Calculated properties

We ran rev-vdW-DF2 on a 2D form of SnZnO3 (remark: doubtful) and found that its work function is 5.68 eV. We ran PET-OMat-S (machine-learned potential) on GaPdLaN in P4/nmm and found that its mean atomic volume is 17.9 Å³ per atom. When PdPtHf6 in Pm-3 is calculated with PET-OMat-S (machine-learned potential), the formation energy is -0.39 eV/atom. When GaPt2V in P63/mmc is calculated with DFT-r2SCAN (remark: doubtful), the mean atomic volume is 15.7 Å³ per atom.